DFT results

compound & symmetry & theory & result \\
\hline
CuYbSb & P6_3/mmc & DFT-r2SCAN & L* 78; a* -4; CIELAB b* (+ yellow, − blue) 1; C* (CIELAB color) 4 \\
CrCuCaSe3 & P2_1/m & r2SCAN shifted to the HSE06 gap & calculated optical absorption onset relative to Eg 0.43 eV; absorption threshold for vertical transitions at α = 10 μm⁻¹ 2.08 eV; direct optical absorption coefficient α at λ = 589 nm 11 per μm; maximum theoretical PV efficiency for a 0.5-micrometer-thick absorber (direct absorption only) 20.3 % \\